DFT results

| Compound | Space group | Case | Method | Remark | Result |
|---|---|---|---|---|---|
| CH3C(CH2)NCHCH(ads) → CH2C(CH2)NCHCH(ads) + H(ads) on NiSi(010) (Ni/Si termination, b < a < c) | - | - | RPBE//rev-vdW-DF2 | not checked against measurements | reaction energy (each species adsorbed separately) 0.11 eV |
| wurtzite AlN | P63mc | S on N's site next to Ti on Al's site, charge 0, spin 1, about C3v symmetry | DD-PBE0 on HSE06 geometries | - | net spin on all the Al atoms 0.23 electrons; net spin on all the N atoms 0.22 electrons; net spin on all the S atoms 0.07 electrons; net spin on all the Ti atoms 1.48 electrons |
| amorphous 3:2:1 indium-gallium-zinc oxide | - | O atom (bonded to 3 In and 1 Ga; 2.69 Å from the defect) at an O vacancy holding one H (charge -1; as H on metal; the missing O was bonded to 2 In and 1 Ga; nearest metals In at 1.9 Å, In at 2.1 Å, Ga at 2.4 Å, Ga at 3.3 Å and Ga at 3.4 Å) | HSE06 on r²SCAN geometries | such values missed their lab check; a learned potential made the glass; it may ionize in a larger cell; metals trap two of the electrons, and in HSE06 such forms are almost never as stable as charge +1 | quadrupole coupling C_Q of ¹⁷O -1.58 MHz |
| Cl:CdSe in the wurtzite (P6₃mc) structure at [Cl] = 2.4×10²⁰ cm⁻³, i.e. 1.39% of the Se sites | - | periodic array of neutral dopants, at the undoped r2SCAN+rVV10 lattice, no spin-orbit coupling | r²SCAN | the same calculation in HSE06 missed its lab check | theoretical change in the band gap (undoped host with as many electrons in jellium) -0.007 eV; rise of the absorption edge (undoped host with as many electrons in jellium) 0.900 eV; optical effective mass (undoped host with as many electrons in jellium) 0.260 m_e; unscreened plasma energy (undoped host with as many electrons in jellium) 1.14 eV |
| a-GaZnO (Ga:Zn = 5:1) | - | Ga atom (neighbours O at 1.83, 1.86 and 2.02 Å; H at 1.95 Å; nearest metal Ga at 2.59 Å; 1.85 Å from the defect) with the most spin in its sphere at an O vacancy holding one H (charge 0; as H on metal; the missing O was bonded to 3 Ga; nearest metals Ga at 1.8 Å, Ga at 1.9 Å, Ga at 2.5 Å, Ga at 3.0 Å and Zn at 3.0 Å) | LAK on r²SCAN geometries | a learned potential made the glass; this form is never the stable one in HSE06 | net s spin on the atom (in its PAW sphere) 0.082 electrons; net p spin on the atom (in its PAW sphere) 0.104 electrons; net d spin on the atom (in its PAW sphere) 0.012 electrons |
| the transition state of the gas-phase ligand exchange ZnCl2 + SiH(CH3)3 → ZnHCl + SiCl(CH3)3 | - | singlet path | ωB97X-D3(BJ) | - | Zn-Cl distance (breaking bond) 2.26 Å; Zn-Cl Mayer bond order (breaking bond) 0.63; Si-H distance (breaking bond) 1.79 Å; Si-H Mayer bond order (breaking bond) 0.37; Zn-H distance (forming bond) 1.62 Å; Zn-H Mayer bond order (forming bond) 0.57 |
| α-quartz silica | - | carbon-carbon pair (C(O)–C(O)), in its lowest form at each charge | HSE | the supercell may bias an open shell's anisotropy; depends on the cell's size; not checked against measurements | slope of the formation energy with tensile biaxial strain in the (001) plane (charge -1, Fermi level at the valence band top) 73 meV/%; slope of the formation energy with tensile strain under uniaxial stress along [100] (charge -1, Fermi level at the valence band top, minimum over orientations) -33 meV/%; slope of the formation energy with tensile strain under uniaxial stress along [100] (charge -1, Fermi level at the valence band top, maximum over orientations) 91 meV/% |
| the aqueous equilibrium [Au(C2H7NO)(H2O)]⁺ ⇌ [Au(C2H7NO)(OH)] + H⁺ | - | ligand, in any protonation state: ethanolamine | PBE0-D3(BJ)/SMD//B3LYP-D4 with no outer waters and a literature proton hydration energy | the same calculation in ωB97M-V/SMD missed its lab check; the method's mean absolute error on like measurements is 4.1 log units | pKa at 25 °C 5.3 |